When cubic MgTiPtZn in F-43m, no. 216 is calculated with SOGGA11, the B<sub>0</sub> is 117 GPa.
We ran PBEsol on In3AlBi4 in Pm and found that its B<sub>0</sub> is 37 GPa.
When tetragonal LuInGa<sub>2</sub>N<sub>4</sub> in I-4, no. 82 is calculated with PET-MAD-S 1.6 (machine-learned potential), the B<sub>0</sub> is 156 GPa.
When In4AuSbAs4 in Imm2 is calculated with PBEsol, the B<sub>0</sub> is 55 GPa.
We ran SevenNet-0 (machine-learned potential) on monoclinic VNiSi in C2/m, no. 12 (remark: doubtful: it relaxed to a cell whose proportions differ from the given one's by over 8%) and found that its B<sub>0</sub> is 157 GPa.
When triclinic CdLuAlSe<sub>3</sub>Te in P1, no. 1 is calculated with MACE-MPA-0 (machine-learned potential), the B<sub>0</sub> is 24 GPa.
When orthorhombic La<sub>2</sub>AlTe in Cmcm, no. 63 is calculated with PET-MAD-S 1.6 (machine-learned potential), the B<sub>0</sub> is 55 GPa.
We ran PBEsol on rhombohedral CsTl<sub>2</sub>BiF<sub>6</sub> in R3, no. 146 and found that its B<sub>0</sub> is 19 GPa.
We ran PET-MAD-S 1.6 (machine-learned potential) on MgCd2WN4 in I-42m and found that its B<sub>0</sub> is 120 GPa.
We ran PET-OMat-S (machine-learned potential) on rhombohedral LaCo<sub>2</sub>Al in R-3m, no. 166 and found that its B<sub>0</sub> is 76 GPa.
We ran LDA on trigonal Ge<sub>4</sub>SnC<sub>3</sub> in P3m1, no. 156 and found that its B<sub>0</sub> is 120 GPa.
We ran PBEsol on rhombohedral V<sub>4</sub>Pt in R-3m, no. 166 and found that its B<sub>0</sub> is 229 GPa.
We ran PBEsol on TiNb2Al9 in P-3m1 and found that its B<sub>0</sub> is 124 GPa.
We ran vdW-DF3-opt1 on tetragonal Hf<sub>5</sub>Au in P4/mmm, no. 123 and found that its B<sub>0</sub> is 122 GPa.
We ran SevenNet-0 (machine-learned potential) on rhombohedral CsLi<sub>2</sub>BiBr<sub>6</sub> in R-3, no. 148 and found that its B<sub>0</sub> is 10 GPa.
We ran HSE06 on LaPdPb2Si in I4mm and found that its B<sub>0</sub> is 74 GPa.